Simulation summary

a bilayer of α-In2Se3-type Ga2Se3 (fourfold side down) on α-In2Se3-type Ga2Se3 (fourfold side up) in AcBbA BcCaB stacking, sites lettered from the bottom, anions in capitals; rev-vdW-DF2 (remark: not checked against measurements; sensitive to the choice of valence shells); van der Waals gap (distance between facing atomic planes): 3.212 Å
gas-phase reaction Rh(allyl)3 + NH3 → Rh(allyl)2(NH2) + propene; ωB97M-V//PBE0-D3(BJ) (remark: not checked against measurements; the barrier from the reactants' complex may be much higher); one-step activation enthalpy at 298 K relative to the separated reactants: 144.5 kJ mol⁻¹; single-step activation free energy from separated reactants at 298 K and 1 bar: 187 kJ mol⁻¹; single-step activation free energy from separated reactants at 500 K and 1 bar: 217 kJ mol⁻¹; single-step activation free energy from separated reactants at 700 K and 1 bar: 247 kJ mol⁻¹
a free-standing (110) film of 6 cation layers cut from tetragonal (P42/nmc) ZrO2, indexed on a 3.6 × 3.6 × 5.2 Å cell, with 1 × (O replaced by NH) on each face per 26 Å² cell; r²SCAN+rVV10 (remark: not checked against measurements; it may have no barrier to the lower form; only metastable); magnitude of the in-plane cation off-centering relative to the anions at the slab center: 0.032 Å; absolute out-of-plane polar displacement of the cations with respect to the anions at mid-film: 0.000 Å
SiCl3CH3* → CH3* + SiCl3* on Ru/Si-terminated RuSi(110) with the CsCl structure; RPBE//rev-vdW-DF2 (remark: not checked against measurements); reaction energy at infinite separation of the adsorbed species: -0.16 eV
monoclinic P21/c phase of ZrO2 with 6.25 cat.% Sc, a compensating O-vacancy site fraction of 1.56% and an uncompensated one of 1.56%, zero pressure, one Zr30Sc2O62 SQS; HSE06 on r²SCAN+rVV10 geometries (remark: not checked against measurements); E_HOMO − E_HOMO(polar Pca2_1 phase), anion-aligned: -0.09 eV; CBM relative to the polar Pca21 phase's CBM, anion-aligned: -0.02 eV
gas-phase ion-pair formation e⁻ + RuMe(CO) → RuMe⁻ + CO⁺ + e⁻; CCSD(T)//ωB97X-D3(BJ) (remark: not checked against measurements; some of this molecule's thresholds have a large triples correction); thermochemical threshold at 0 K: 15.23 eV
the reaction NbH3(Cp)* → NbH2(Cp)* + H* on Si-terminated NbSi2(10-12); RPBE//rev-vdW-DF2 (remark: this method puts whole depositions too far uphill; the surface itself rearranges); reaction energy at infinite separation of the adsorbed species: -0.60 eV
amorphous ZrO2 on amorphous Al2O3, O atom (bonded to 4 Al at 1.82 to 2.12 Å; 3.9 Å into the amorphous Al2O3 from the interface) in a stack; PBEsol ΔSCF on HSE06 geometries (remark: atoms' shifts narrowly missed their lab check; one small model of the interface; includes this model's interface dipole); O 1s core-electron binding energy shift (ΔCEBE), with the a-ZrO2 interior average set to zero: 1.44 eV; O 1s binding-energy shift in the initial-state approximation, referenced to the mean line inside the amorphous ZrO2 layer: 0.36 eV; final-state contribution to the O 1s core-level shift relative to the mean line inside the amorphous ZrO2: 1.08 eV
lone aluminum atom on a free-standing one-layer GaS membrane with one missing S atom in the top face; rev-vdW-DF2 on r²SCAN+rVV10 geometries (remark: the same calculation in r2SCAN+rVV10 missed its lab check); saddle-point energy for passing through, measured from the free-atom limit: -0.22 eV; transition-state energy of through-layer migration, adatom on the pristine layer as reference: 0.78 eV
organosilica glass (SiCOH) with equimolar CH3 and Si (model composition Si22C22O33H66), one N2 molecule, bottleneck of one cell, d(center–nearest atom) = 1.94 Å in the unperturbed host, guest–host d_min = 2.44 Å for N···H; transition-state theory on r²SCAN+rVV10 (remark: not checked against measurements; the glass is a bond-switching model; what the saddle joins is unconfirmed; a lower path may be missing; the top is approximate, as no saddle converged; uncertain by an order of magnitude or more; a real film may be far more permeable); log10(P in mol/m/s/Pa) for the given cell, dilute-gas regime, 25 °C: -18.6; log10(P in mol/m/s/Pa) for the given cell, dilute-gas regime, 200 °C: -17.1; log10(P in mol/m/s/Pa) for the given cell, dilute-gas regime, 400 °C: -16.2
InGaZnO4 quenched into the amorphous state at 3 K ps⁻¹, Zn atom (bonded to 4 O; 3.95 Å from the defect) at an O vacancy (charge 0; the missing O was bonded to 2 Ga and 1 Zn; nearest metals Zn at 1.4 Å, Ga at 1.6 Å, Ga at 2.6 Å, Ga at 3.2 Å and Zn at 3.5 Å); HSE06 on r²SCAN geometries (remark: such values missed their lab check; a learned potential made the glass); nuclear quadrupole coupling constant C_Q of ⁶⁷Zn: 38.0 MHz
peroxy linkage formed by self-trapped holes (charge state +2) in an amorphous oxide of Ga and Zn in the atomic ratio 1:1, within a few Å of a VBM O site, initial bonds: O–Zn 1.90 Å, O–Zn 1.91 Å, O–Zn 1.93 Å; DD-PBE0 (remark: a learned potential made the glass; not checked against measurements, and a related check on crystals missed; one site in one model); E_CBM - E(0/2+): 2.76 eV; E(0/2+) - E_VBM: 1.47 eV
SiHF3 adsorbed on W(110); optB88-vdW//rev-vdW-DF2 (remark: the same calculation in rev-vdW-DF2 missed its lab check on binding energies; some starts fell apart, so it may be short-lived); harmonic free energy of adsorption at 10 Pa and 200 °C: 0.81 eV; harmonic free energy of adsorption at 10 Pa and 300 °C: 1.03 eV; harmonic free energy of adsorption at 10 Pa and 400 °C: 1.24 eV
monoclinic Al3YN4 (No. 8), Sn-on-Y substitution, ordered phase of the alloy; r²SCAN with HSE06 band edges (remark: a further charge may be stable; this method missed its lab check); highest stable defect charge state: 1 e; lowest thermodynamically stable charge state: 0.00 e
Si(100)-(2×1), with one F on each dimer atom, one impact of a neutral 50 eV Ar atom, incident along the normal, on a line that passes 1.31 Å from Si 2.5 Å below the top and 0.63 Å from Si 3.9 Å below the top, slab at 0 K, depths below the host's highest atom, negative above it; r²SCAN molecular dynamics (remark: one trajectory, not a mean); ΔE_pot at 0.8 fs: -0.02 eV; ΔE_pot at 5 fs: 0.07 eV; ΔE_pot at 9.2 fs: 0.49 eV; ΔE_pot at 13.4 fs: 1.31 eV; ΔE_pot at 17.7 fs: 1.55 eV; ΔE_pot at 21.9 fs: 1.26 eV
the gas-phase silylation WCl5 + SiH2Cl2 → W(SiHCl2)Cl4 + HCl; ωB97M-V//ωB97X-D3(BJ) (remark: not checked against measurements; strong spin-orbit coupling is left out); enthalpy of reaction at 298 K: 61.3 kJ mol⁻¹; molar Gibbs energy change on reaction at 100 °C and a pressure of 1 bar: 66.6 kJ mol⁻¹; molar Gibbs energy change on reaction at 200 °C and a pressure of 1 bar: 68.1 kJ mol⁻¹; molar Gibbs energy change on reaction at 300 °C and a pressure of 1 bar: 69.5 kJ mol⁻¹; molar Gibbs energy change on reaction at 400 °C and a pressure of 1 bar: 70.8 kJ mol⁻¹
β-Si3N4 (No. 176), Fe at an interstitial site, M_tot = 2 μ_B at q = -2, M_tot = 1 μ_B at q = -3; DD-r²SCAN (remark: the same atoms are lower as another defect; may be a broken-symmetry spin state; such values missed their lab check); full width at half maximum of the emission band at 0 K for hole capture at charge -3: 0.49 eV
CHC* → C2* + H* on Cu(111); rev-vdW-DF2 (remark: not checked against measurements); reaction energy at infinite separation of the adsorbed species: 0.56 eV
wurtzite Al0.67Sc0.33N with Be on 8.33% of the cation sites and O on 8.33% of the anion sites, stress-free, one quasi-random Al28Sc16Be4N44O4 cell; r²SCAN+rVV10; mean Bader net atomic charge on aluminum: 2.50 e; mean Bader net atomic charge on scandium: 1.90 e; mean Bader net atomic charge on beryllium: 1.73 e; mean Bader net atomic charge on nitrogen: -2.29 e; mean Bader net atomic charge on oxygen: -1.55 e
reaction Co(iPr-amd)* → Co* + iPr-amd* on Co/Si-terminated CoSi2(110), iPr-amd: N,N'-diisopropylacetamidinate; rev-vdW-DF2 (remark: this method missed its lab check); activation energy from the adsorbed reactant: 0.38 eV
dried amorphous SiO2 surface exposing strained Si sites (free OH density 1.4 nm⁻²), reaction HfCl4 → HfCl3* + Cl* at a full inhibitor layer of aniline (bound by aniline → C6H6N* + H*; 1.4 per nm²), 1.45 nm² periodic slab, gas held at 10 Pa; transition-state theory on HSE06-D3(BJ)//r²SCAN+rVV10 (remark: not checked against measurements; an unconfirmed saddle; one patch of a glass that a learned potential made; the product can fall back, so it assumes a further step that takes 1 s; the slab has a lower form; with estimated vibrations); log10 of the net turnover frequency in s⁻¹ at 150 °C, neglecting competing reactions: -7.7; log10 of the net turnover frequency in s⁻¹ at 250 °C, neglecting competing reactions: -7.2; log10 of the net turnover frequency in s⁻¹ at 350 °C, neglecting competing reactions: -8.0
reaction 2 Ru(tmm)(CO)3(g) + 3 SiH4(g) → Ru2Si3(s) + 4 C2H2(g) + 6 CO(g) + 8 H2(g), tmm: trimethylenemethane; CCSD(T) with measured sublimation enthalpies and rev-vdW-DF2's formation energy of the solid; ΔH_rxn(298 K): 6.90 eV
COS(ads) on bare monoclinic-phase HfO2(-111), adsorbed without dissociation, 0.76/nm²; r²SCAN+rVV10; substrate deformation energy E_def,sub: 1.90 eV; E_def(adsorbate): 2.40 eV; interaction energy between the distorted adsorbate and distorted surface: -5.74 eV; ΔEc,nl on adsorption (nonlocal dispersion term): -0.33 eV; ΔZPE of adsorption: 0.07 eV; harmonic wavenumber of the highest-frequency adsorbate mode: 1443 cm⁻¹
orthorhombic Pt2Ta (No. 63), r2SCAN-relaxed structure, c < b < a; r²SCAN; mean Fermi velocity vF: 6.13 ×10⁵ m/s
rock-salt MgO, N-on-O substitution, within the relaxation time approximation at 300 K, 1 × 10^20 defects per cm^3, each with charge +1 and 2 unpaired electrons, no scattering by free carriers; HSE06 (partly with r²SCAN force constants) + T-matrix and Boltzmann transport (remark: the same calculation in r2SCAN missed its lab check on dopants that give free carriers; the defect's scattering is probably a little low; leaves out scattering by the defect's spin or reorientation); phonon frequency f_50 at 50% of the accumulated κph: 6.1 THz; phonon mean free path (MFP) at which cumulative κ reaches 50% of the total: 29 nm
an O vacancy near the interface of amorphous SiO2 on β-Ga2O3(010), 0.8 Å into the β-Ga2O3 from interface 1, total charge +1, reaction: H in the O vacancy → the vacancy + H on a nearby anion; HISS + transition-state theory with a kT/h prefactor (remark: one path at one site in one model; may include a change elsewhere in the stack; not checked against measurements); log10 of the zero-point-energy-corrected forward reaction frequency in Hz (s⁻¹) at 125 °C: -11.5; log10 of the zero-point-energy-corrected forward reaction frequency in Hz (s⁻¹) at 400 °C: -1.3
P2O5-SiO2 glass with an atomic ratio Si:P of 8:1 (model composition Si32P4O74), reaction P-O + H2 → P-H + H-O of one molecule with one P-O bond, single typical site: bond length 1.59 Å, P under attack with 4 O neighbors, departing O with 2 P neighbors and a bond angle of 133°; rev-vdW-DF2 on r²SCAN+rVV10 geometries (remark: not checked against measurements; the glass is a bond-switching model); initial-state energy (molecule next to the bond) referenced to the free gas and the bare glass: -0.07 eV
reaction Ru(EtCp)(dmpd)* → Ru(dmpd)* + (EtCp)* on Ru(0001) precovered with 3.8 NH per nm², 1.59 nm² cell, dmpd: 2,4-dimethylpentadienyl; RPBE//rev-vdW-DF2 (remark: the saddle is mainly another motion than the bond's breaking; the clean surface's value is doubtful); ΔEa,app (covered − clean), with gas-phase reference states: 0.69 eV
hydroxylated bixbyite Y2O3(111), with 3.1 bridging OH per nm², after replacing 1.0 OH per nm² by Cl, 1.94 nm² cell; RPBE//r²SCAN+rVV10; vacuum potential energy step change from the unmodified surface, relative to the deep-slab potential: 0.67 eV
Se on S's site in free-standing monolayer 2H-WS2; r²SCAN+rVV10 (remark: not checked against measurements); formation enthalpy of the neutral defect relative to solid Se and α-S: 0.46 eV
Ir(111), with a quarter layer of O in fcc hollows (2×2), surface Ir atom (bonded to 9 Ir, and to C of the adsorbate; 1.2 Å below the adsorbate-free surface's top heavy atom) beside the adsorbed product of the step RuCp2 → Ru(C5H5)* + C5H5*, coverage 0.98 per nm²; r²SCAN ΔSCF on r²SCAN+rVV10 geometries (remark: its lab check passed, but had no case like this; the product may have lower forms); Ir 4f7/2 BE (vs. EF, one-point calibration to experiment): 60.57 eV; iridium 4f7/2 core-electron binding energy shift (ΔCEBE) from the same level in the substrate: -0.24 eV; Ir 4f7/2 XPS shift due to initial-state effects, measured from the substrate's own peak: -0.37 eV; final-state component of the Ir 4f7/2 CLS (referenced to the substrate line): 0.13 eV
N on O's site in amorphous In-Ga-Zn oxide (In:Ga:Zn = 10:1:1), at an O site originally bonded to In at 2.08 Å, Zn at 2.09 Å, In at 2.11 Å, In at 2.52 Å; DD-PBE0 (remark: a learned potential made the glass; not checked against measurements, and a related check on crystals missed; a single hole may be bound too weakly; one site in one model; may include the glass's own relaxation); donor ionization energy (0/+): 0.43 eV; E_CBM - E(-/0): 0.97 eV; E(0/+) - E_VBM: 2.19 eV; acceptor ionization energy (-/0): 1.65 eV